Calculated properties

| Crystal | Symmetry | System | Theory | Result |
|---|---|---|---|---|
| orthorhombic Ti$_{4}$GaC$_{2}$ | #63 | - | DFT (LDA) | average DOS within approximately ±0.4 eV of the Fermi level 0.545 states/eV per atom |
| trigonal CaScPt$_{2}$Ga$_{2}$ | #164 | point defect Hf$_{Sc}$, 1 out of 6 | DFT (LDA) | average DOS within approximately ±0.4 eV of the Fermi level 0.583 states/eV per atom |
| tetragonal Ba$_{2}$Pd$_{4}$SnSb$_{3}$ | #115 | point defect V$_{Sb}^{0}$ (4-fold site), cell size N$_{atoms}$ = 30 | DFT-PBEsol | average DOS within approximately ±0.4 eV of the Fermi level 0.560 states/eV per atom |
| rhombohedral Ti$_{2}$Mo$_{2}$C$_{3}$ | #166 | point defect V$_{C}^{0}$ (next to 3 Mo and 3 Ti), cell size N$_{atoms}$ = 28 | DFT (r2SCAN) | average DOS within approximately ±0.4 eV of the Fermi level 0.390 states/eV per atom |
| Cr2Rh | Fd-3m | Au substituting for Rh, 1 in 8 | DFT-PBEsol | average DOS within approximately ±0.4 eV of the Fermi level 0.926 states/eV per atom |
| tetragonal TiCo$_{2}$Al$_{5}$ | #139 | point defect V$_{Al}^{0}$ (13-fold site), cell size N$_{atoms}$ = 32 | hybrid DFT (HSE06) | average DOS within approximately ±0.4 eV of the Fermi level 0.342 states/eV per atom |
| PtSeTe | C2/m | S substituting for Se (site 2 of 2), 1 in 12 | DFT (LDA) | average DOS within approximately ±0.4 eV of the Fermi level 0.352 states/eV per atom |
| rhombohedral LaNiO$_{3}$ | - | point defect Hf$_{Ni}$, 25% Hf-doped | hybrid DFT (HSE06) | average DOS within approximately ±0.4 eV of the Fermi level 0.000 states/eV per atom; net spin magnetisation per cell 4 μB; largest local magnetic moment (spin contribution) 1.674 μB |
| tetragonal BaPtZn$_{3}$ | #107 | point defect In$_{Zn}$ (5-fold site), 1 out of 15 | mBEEF | average DOS within approximately ±0.4 eV of the Fermi level 0.485 states/eV per atom |
| monoclinic ScPtIn$_{2}$ | #12 | point defect O$_{i}^{0}$, cell size N$_{atoms}$ = 32 | HISS | average DOS within approximately ±0.4 eV of the Fermi level 0.343 states/eV per atom |
| orthorhombic Ta$_{11}$Nb | #65 | - | MN15-L | average DOS within approximately ±0.4 eV of the Fermi level 1.279 states/eV per atom |
| cubic TiNi$_{4}$Au | #216 | - | hybrid DFT (HSE06) | average DOS within approximately ±0.4 eV of the Fermi level 0.454 states/eV per atom |